Compound  Symmetry  System  Theory  Remark  Result
barium carbonate (BaCO$_3$)  Pnma, #62  (001) facet, 17.7 Å thick layer  GGA-PBE  -  electron affinity 0.81 eV
NbWS4  P-6m2  Sb substituting for S (next to 3 Nb), 6.25% Sb  optB88-vdW  -  density of states within about 0.4 eV of the Fermi level 0.364 states/eV per atom
InScN2  P3m1  -  PET-OMAD-S (machine-learned potential)  -  volume 14.8 Å³ per atom
W4S3O5  -  sheet  GGA-PBE  doubtful  ionization potential 5.21 eV